Calculated properties

Q: What does HSE give for an As interstitial defect (As_i) in low quartz (SiO2) (remark: a lower state may be missing; a charge may not be stable; this method missed its lab check on levels)?
A: The zero-phonon line energy E_ZPL for capture of an electron by the defect with charge +1 is 4.71 eV, the relaxation energy for electron capture in charge state +1 is 1.76 eV, the average phonon energy for electron capture in charge state +1 is 56 meV, the classical electron capture barrier for charge state +1 is 1.24 eV, the photoluminescence peak energy for radiative recombination of a conduction-band electron with the defect in charge state +1 is 2.95 eV and the luminescence band width at 300 K for capture of an electron by the defect with charge +1 is 0.83 eV.

Task: estimate the B3LYP-D4/C-PCM with no outer waters result for the [V(OH)(H2O)5]⁺ cation in water (spin-3/2 octahedral complex).
Answer: O–H bond length of the H with the most positive partial charge 0.971 Å, zero-point energy 350.3 kJ/mol and coordination number of V 6

Task: estimate the r2SCAN on r2SCAN+rVV10 geometries result for a C atom (in C5H5Ru; bonded to H, 2 C and Ru; one of 5 alike) of the adsorbed product of the step RuCp2 → Ru(C5H5)* + C5H5* on O-covered Ir(111) (0.25 ML, fcc sites, 2×2) (areal coverage of 0.98 per square nanometer) (remark: the product may have lower forms).
Answer: Bader charge on C in the ground state -0.11 e, Q_Bader of C (final state, incl. core-hole charge) -1.23 e, increase in the adsorbate's Bader electron population with the core hole (an overestimate of the charge transfer) 0.87 and difference between the highest and lowest initial-state C 1s shifts of like atoms 0.21 eV

Task: estimate the r2SCAN-D4//PBE0-D3(BJ) result for the gas-phase reaction CoCp(CO)2 + HF → CoF(CO)2 + CpH (remark: not checked against measurements; the saddle lies below the separated products; the products need a change of spin; the barrier from the reactants' complex may be much higher).
Answer: enthalpy of activation, ΔH‡, at T = 298 K for a single step, with separated reactants as the zero of enthalpy 124.6 kJ/mol

Q: What does harmonic transition-state theory on r2SCAN+rVV10//rev-vdW-DF2 give for the reaction Ru(CH3C(CH)C(CH2)CH3)* → Ru* + CH3C(CH)C(CH2)CH3* on Ru(10-15) (remark: the same calculation in rev-vdW-DF2 missed its lab check on barriers; no saddle was found on the path)?
A: The lg(k_fwd/s⁻¹) at 200 °C is 5.3, the lg(k_fwd/s⁻¹) at 300 °C is 6.9, the lg(k_fwd/s⁻¹) at 400 °C is 8.0 and the 300 °C reverse rate constant per site at unit coverages, log10(k/s⁻¹) is 6.6.

Task: estimate the ωB97X-D3(BJ) result for gaseous GaH2I⁺ (doublet, cation of: dihydridoiodogallium).
Answer: gallium–hydrogen distance (centre to ligand) 1.530 Å, Ga-I internuclear distance 2.661 Å, angle between two Ga–H bonds 151 ° and hydrogen–gallium–iodine angle 104 °

Task: estimate the PBEsol + Boltzmann transport with a constant relaxation time result for YGa2 in P6/mmm (r2SCAN structure) (remark: the same calculation in r2SCAN missed its lab check on Hall coefficients for a constant mean free path; the lattice has imaginary phonons at 295 K in one or more functionals).
Answer: weak-field ordinary Hall coefficient at 295 K with the magnetic field along the a axis 1.81 ×10⁻¹⁰ m³/C, normal Hall coefficient at 295 K in a weak magnetic field parallel to c (negative for n-type conduction) 3.61 ×10⁻¹⁰ m³/C and direction-averaged ordinary low-field Hall coefficient RH at 295 K (negative for electrons) 2.41 ×10⁻¹⁰ m³/C

Task: estimate the ωB97X-D3(BJ) result for gaseous TiCl3(OAc)⁺ (doublet, cation of: (acetato)trichlorotitanium).
Answer: zero-point vibrational energy 1.522 eV

Q: What does BEEF-vdW on rev-vdW-DF2 geometries give for an ordered monolayer of the phosphonic acid C6H6F9O3P (R-PO(OH)2 → RPO3H* + H*, R = 1H,1H,2H,2H-perfluorohexyl, H* on a surface anion) on adsorbate-free α-Al2O3(0001) (remark: this kind of calculation missed its lab check; at one density or more, protons moved, so the layer isn't quite the equation's product; at one density or more, includes a rearrangement of the surface)?
A: The SAM packing density with the lowest energy per adsorbate (2.04 vs 2.56 vs 3.41) is 2.04 molecules/nm².

Q: What does transition-state theory on HSE06-D3(BJ)//r2SCAN+rVV10 with a ωB97M-V cluster correction give for the etch step (*Si)SiH2Cl + HF(g) + H2O(g) → *SiH + H2O(g) + SiH2ClF(g) (HF breaking the last Si-Si back bond, with H2O as the proton's relay) on Si(111) with a single hydrogen atom chemisorbed on each first-layer silicon atom (supercell cross-section 1.15 nm²) (remark: r2SCAN+rVV10 missed its lab check on barriers)?
A: The log10 of the forward rate constant (s⁻¹) at 25 °C, starting from the adsorbed reactant is -7.9, the log10 of the forward rate constant (s⁻¹) at 250 °C, starting from the adsorbed reactant is -0.2 and the log10 of the forward rate constant (s⁻¹) at 600 °C, starting from the adsorbed reactant is 3.8.

Task: estimate the HSE06-D3(BJ)//r2SCAN+rVV10 result for the reaction O-H* + MoOF4 → O-MoF4(OH)* on wz-CoO(0001) with 5.7 bridging OH nm⁻², as a model of the native oxide on cobalt (simulation cell cross-section 1.40 nm²) (remark: r2SCAN+rVV10 missed its lab check on barriers; a higher saddle may lie on the way; other bonds change too).
Answer: apparent activation energy relative to the separated reactants -1.15 eV

Task: estimate the PBE0-D3(BJ) result for the gas-phase reaction Ta(NtBu)(NEtMe)3 → Ta(NtBu)(NHMe)(NEtMe)2 + C2H4.
Answer: size of the imaginary frequency along the reaction coordinate at the transition state 879 cm⁻¹, C-H distance of the breaking bond at the TS 1.726 Å, N-C distance of the breaking bond at the TS 1.552 Å and length of the incipient N-H bond at the first-order saddle point 1.141 Å

Q: What does ωB97M-V//ωB97X-D3(BJ) give for gaseous Re(O)Me⁺ (quartet, cation of: methyloxorhenium) (remark: the doublet is spin-contaminated, so the true gap may differ much; a ground state's spin is unsure)?
A: The ΔE_elec (doublet − quartet) is 0.14 eV.

Q: What does RPBE give for Ru at the Σ13 (431)[-111] symmetric tilt grain boundary in bcc Mo (solute concentration at the boundary of 1 atom/1.01 nm²) (remark: only its sign in r2SCAN was checked against measurements)?
A: The change in ideal work of separation per segregant atom, Rice-Wang thermodynamic model, segregant at its most favourable site on either fracture surface (negative if embrittling) is -0.02 eV.

Task: estimate the ωB97M-V//r2SCAN+rVV10 result for OH on GaN(0001) with 75% of top Ga sites capped by NH2 and 25% by NH3 (coverage 0.95 per nm², reacted: OH2 (with H from the surface, unbound)) (remark: not checked against measurements; the slab has an unscreened polarization field; other products may be lower).
Answer: reactive adsorption energy from the gas (negative if exothermic) -0.95 eV

Task: estimate the r2SCAN + dilute-defect thermodynamics result for Pd on Si's site in Pd2Si in P-62m (site of multiplicity 2 and symmetry -6.., lowest such form found) (remark: not checked against measurements; the crystal distorts easily, so it may depend on the cell).
Answer: apparent defect formation energy at 300 °C, stoichiometric composition 1.53 eV, E_f^eff (300 °C, 0.2 at.% excess Pd) -0.03 eV and E_f^eff (300 °C, 0.2 at.% excess Si) 2.46 eV

Q: What does HSE06 on r2SCAN geometries give for an O atom (bonded to 2 In and 2 Zn; 3.12 Å from the defect) at interstitial H (charge -1; as H on metal; nearest metals In at 1.8 Å, Zn at 2.0 Å, Ga at 2.9 Å, Ga at 3.0 Å and Ga at 3.2 Å) in amorphous InGaZnO4 (remark: such values missed their lab check; a learned potential made the glass; usually not the lowest form at this charge; includes a lasting rearrangement of the glass)?
A: The ¹⁷O NMR quadrupolar coupling parameter C_Q is 1.37 MHz.

Q: What does HSE06 on r2SCAN+rVV10 geometries give for m-phase ZrO2 (P21/c) containing yttrium at 6.25% and tantalum at 6.25% of all cations (epitaxially strained to the (001) plane of the polar phase at 0% biaxial strain, in its own lowest-energy orientation, single Zr28Y2Ta2O64 SQS) (remark: not checked against measurements)?
A: The ΔE relative to the polar Pca2_1 film is -47.4 meV per formula unit.

Task: estimate the LDA on r2SCAN+rVV10 geometries result for a freestanding (101)-oriented tetragonal Hf0.5Zr0.5O2 (P42/nmc) thin film with a thickness of 5 cation layers (3.6 × 3.6 × 5.2 Å cell setting, Hf/Zr ordered in alternate layers, 4 excess O bound as peroxide per 45 Å² of each surface) (remark: not checked against measurements).
Answer: bulk energy of the parent phase with respect to monoclinic P21/c bulk 84.7 meV per cation

Q: What does HISS give for Te on O's site in monoclinic HfO2 in P21/c (on the O site with 3 Hf neighbours at a mean 2.08 Å, net spin 0 μB at charge +2 and 1 μB at charge +1) (remark: it has rearranged away from the named sites; one charge is never the lowest (negative U); the host also self-traps holes; such barriers missed their lab check, and real ones can be far lower)?
A: The classical barrier for hole capture at charge state +1 (configuration-coordinate diagram) is 0.85 eV and the hole capture barrier from Marcus theory (initial charge state +1) is 0.44 eV.

Task: estimate the rev-vdW-DF2 result for SiCl2I* → SiCl2* + I* on Co/Si-terminated CoSi(100) (remark: this method missed its lab check).
Answer: activation energy (Ea) relative to the adsorbed reactant state 0.14 eV

Q: What does optB88-vdW//rev-vdW-DF2 give for Co(0001) with adsorbed CH3C(C)N (remark: the same calculation in rev-vdW-DF2 missed its lab check)?
A: The E_f [CH4(g)/NH3(g)/H2(g) reference] is 3.35 eV.

Task: estimate the ωB97M-V//ωB97X-D3(BJ) result for gaseous tfac⁺ (rearranged, cation of: the neutral radical of the trifluoroacetylacetonato ligand).
Answer: multiplicity of the electronic ground state 1

Task: estimate the ωB97M-V/SMD//B3LYP-D4 result for the second transition state in the aqueous cleavage of the Ge-O bond of Ge(OH)2F-OSiH3 (a cluster model of SiGe's oxide) by water (3 further explicit waters, in pure water, associative path; at this point: H transfer).
Answer: WBI(Ge–O_leaving) 0.70, intrinsic atomic orbital (IAO) charge on the Ge center 1.78 e and IAO partial charge of the leaving oxygen atom -0.99 e